First-principles data

r²SCAN gives In2Pa(PF6)F6 (No. 148) a density of 4.56 g/cm³ and a cohesive energy of 4.61 eV/atom.

r²SCAN predicts that MgSi(OH)6 (No. 1) has a density of 2.63 g/cm³, an energy above competing phases of 53 meV/atom and a cohesive energy of 4.40 eV/atom.

r²SCAN predicts that CuO (P4/mbm) has a density of 6.51 g/cm³ and a states at Fermi level of 0.054 per eV per atom. When CuO (tenorite, C2/c) is measured, the density is 6.4 g/cm³.

r²SCAN gives Fe3Co4Si (Im-3m) a density of 7.96 g/cm³, an energy above competing phases of 23 meV/atom, a cohesive energy of 4.99 eV/atom and a states at Fermi level of 0.29 per eV per atom.

r²SCAN gives BaPtSe3 (No. 194) a density of 7.00 g/cm³, an energy above competing phases of 126 meV/atom and a cohesive energy of 4.16 eV/atom.

r²SCAN predicts that α-Zn3(PO4)2 (C2/c) has a density of 3.83 g/cm³, an energy above competing phases of -21 meV/atom and a cohesive energy of 4.74 eV/atom. As measured, it has a density of 3.83 g/cm³ (monoclinic).

r²SCAN predicts that Fe3NiB2 (No. 42) has a density of 7.62 g/cm³, an energy above competing phases of 21 meV/atom, a cohesive energy of 5.41 eV/atom and a states at Fermi level of 0.36 per eV per atom.

r²SCAN+rVV10 predicts that CsNi2Se2 (No. 139) has a density of 6.13 g/cm³, an energy above competing phases of 58 meV/atom, a cohesive energy of 3.85 eV/atom and a states at Fermi level of 0.67 per eV per atom.